DFT results

Compound, Symmetry, Method, Remark, Result
PbThSi2O8, I-4m2, r²SCAN+rVV10, -, highest hole effective mass in any crystal direction 2.88 mₑ; energy separation to the next band at the valence band maximum 0.34 eV; smallest vertical gap to the next band up among states near the conduction band edge 5.00 eV; minimum splitting between the top two valence bands near the VBM 0.03 eV
HgCd2F6, I4/mmm, r²SCAN+rVV10, or more, highest hole effective mass in any crystal direction 50 mₑ